Computed values

amorphous oxide with a metal composition of In:Ga:Zn = 2:2:1, O atom (bonded to 2 In and 1 Zn at 1.89 to 2.07 Å), quenched sample no. 2, free of defects / r2SCAN with semicore states (remark: such values missed their lab check; a learned potential made the glass) / ¹⁷O quadrupole coupling C_Q (eQV_zz/h) 5.92 MHz
zinc-blende SiC, Nᵢ defect, 3C polytype, charge +2, spin 1/2, about C2v symmetry, nucleus: N with 1 C at 1.26 Å and 2 Si at 1.85 Å, part of the defect and with the most spin / DFT-HSE06 / ¹⁴N principal hyperfine coupling constant (smallest in magnitude) -5.44 MHz / ¹⁴N A-tensor eigenvalue of intermediate magnitude -6.52 MHz / A(¹⁴N) principal value (largest in magnitude) 78.6 MHz / core-polarization correction to the ¹⁴N Fermi-contact hyperfine coupling -28.8 MHz
Si–Si bond rupture in aqueous medium with HF₂⁻ as the etching species (silicon represented by the cluster SiH₂(OH)–SiH₂SiH₃), plus 3 explicit H2O, etchant conc. 1 M, proceeding associatively / PBE0-D3(BJ)/SMD//B3LYP-D4 (remark: this method missed its lab check; the change with temperature is unreliable) / log10(k_Eyring/s⁻¹) per bond at 80 °C with 1 mol/L etchant 2.8
the reaction NH2NH* → NH2N* + H* on Rh(111) / harmonic transition-state theory on r2SCAN+rVV10//rev-vdW-DF2 (remark: the same calculation in rev-vdW-DF2 missed its lab check on barriers; the slab's lower magnetic state isn't used) / base-10 logarithm of the forward reaction rate constant in s⁻¹ at 200 °C 1.3 / base-10 logarithm of the forward reaction rate constant in s⁻¹ at 300 °C 3.5 / base-10 logarithm of the forward reaction rate constant in s⁻¹ at 400 °C 5.0 / log10 of the reverse reaction rate per site in s⁻¹ at unit coverages and 300 °C 0.8
α-Al₂O₃, Moᵢ defect, lowest-energy configuration for each charge state / DFT-HSE06 (remark: not checked against measurements) / relaxation volume for q = +2, EF at the VBM 19.4 Å³ / Ω_rel for q = +2 with EF at the conduction-band minimum 35.8 Å³
H-covered InP(001)-2×2, reaction Ga(CH3)3(g) + H* → Ga(CH3)2* + CH4(g) (exchange with a surface group; the molecule's C atom bonds to the surface group's H atom, and the rest of the molecule stays on the surface) at a surface P atom, 1 H atom per dimer, A_cell = 1.39 nm² / transition-state theory on r2SCAN+rVV10 (remark: not checked against measurements) / log10 of the reaction rate per free site in s⁻¹ from the gas at 1 Torr and 400 °C 0.1 / log10 of the reaction rate per free site in s⁻¹ from the gas at 1 Torr and 550 °C 0.2 / log10 of the reaction rate per free site in s⁻¹ from the gas at 1 Torr and 700 °C 0.3 / log10(k/s⁻¹) from the adsorbed state at 400 °C 5.8 / log10(k/s⁻¹) from the adsorbed state at 550 °C 7.1 / log10(k/s⁻¹) from the adsorbed state at 700 °C 8.0
elementary step NiO(acac)* → NiO* + acac* over the Ni(111) slab, acac: acetylacetonate / harmonic transition-state theory on r2SCAN+rVV10//rev-vdW-DF2 (remark: the same calculation in rev-vdW-DF2 missed its lab check on barriers; the saddle has no imaginary mode on a rigid slab; DFT didn't follow the whole path) / base-10 logarithm of the forward reaction rate constant in s⁻¹ at 200 °C 4.9 / base-10 logarithm of the forward reaction rate constant in s⁻¹ at 300 °C 6.2 / base-10 logarithm of the forward reaction rate constant in s⁻¹ at 400 °C 7.1 / log10 of the reverse reaction rate per site in s⁻¹ at unit coverages and 300 °C 11.3
wz-GaN with a cation-site Y concentration of 8.33%, (0001) epitaxial film, +2% biaxial strain, alloy modeled by one Ga₄₄Y₄N₄₈ SQS / r2SCAN+rVV10 (remark: this method missed its lab check) / electronic dielectric constant in the basal plane 5.75 / out-of-plane optical dielectric constant (parallel to c) 5.76
cubic Ta (space group Im-3m, cubic), coherent twin boundary with (112) as the twin plane, with an in-plane translation away from the ideal structure / PBEsol on r2SCAN geometries (remark: not checked against measurements) / planar fault energy 271 mJ/m²
Σ21 (4-21)[11-2] symmetric tilt grain boundary in diamond-cubic Si / DFT-r2SCAN (remark: not checked against measurements) / work of separation (W_sep) 2.48 J/m²
uncovered (0001) face of ruthenium, Cl atom (bonded to 3 Ru of the surface) of the adsorbed product of the step TiCl4 → TiCl3* + Cl*, at a coverage of 0.99/nm² / r2SCAN+rVV10 (remark: the product may have lower forms) / shortest Cl–Ru_surf bond distance 2.45 Å / distance from Cl to the farthest surface Ru atom bonded to it 2.48 Å / height above the topmost non-hydrogen atom of the adsorbate-free surface 1.9 Å
transition state of the gas-phase silylation Mo((CH3)3CN)2(N(CH3)2)2 + Si2H6 → Mo((CH3)3CN)2(N(CH3)2)(SiH3) + SiH3N(CH3)2, on the singlet potential energy surface / ωB97X-D3(BJ) / r(Si–N) for the bond being formed 1.91 Å / Mayer bond index for the forming Si-N bond 0.61